Computed values

When neutral antisite Zn on the Hg sublattice (next to 3 Se and 1 Te) in trigonal Hg2SeTe5Zn4 [P3m1, trigonal] (48-atom supercell, elemental reference states) is calculated with hybrid DFT (HSE06), the formation energy is -0.82 eV.
When neutral interstitial N in monoclinic Sb8Te3 [C2/m, monoclinic] (33-atom cell, Sb-rich growth conditions) is calculated with DFT (LDA) (remark: doubtful: it includes the strain energy of another functional's geometry), the formation energy is 1.80 eV.